Computed values

## YZr4C4N(001) (space group I4/mmm)
learned potential, on a structure that it relaxed and DFT didn't results
H adsorption energy from a machine-learned potential (geometry optimized with that potential, not DFT): -0.68 eV
N adsorption energy from a machine-learned potential (geometry optimized with that potential, not DFT): -0.15 eV
adsorption energy of H relative to that of N from a machine-learned potential, on a structure relaxed with that potential rather than DFT: -0.53 eV

## Sr3Ga2O6 (space group I4/mmm)
DFT-r2SCAN results
bulk modulus K: 126 GPa

## YAu3Zn2 (space group P63/mmc)
DFT-r2SCAN results
elastic shear modulus: 31 GPa
elastic modulus: 84 GPa

## K3Fe2Co10As36 (space group P-3)
DFT-PBEsol results
elastic shear modulus: 94 GPa
elastic modulus: 225 GPa

## Na6BaTi8O20 (space group R-3)
r²SCAN+U results
magnetization M: 0.00 μB/atom

## Si7C7F(0001) (space group P-3m1)
band alignment in G0W0 (on r²SCAN's bands) results
G0W0 ionization potential of the most stable surface: 8.87 eV
G0W0 electron affinity: 6.15 eV

## Sc3Ni6Si2 (space group Im-3m), (211) surface, no spin
DFT-PBEsol results
surface energy γ: 2.26 J/m^2

## Ta7N9 (space group Immm)
DFT-r2SCAN results
bulk modulus K: 290 GPa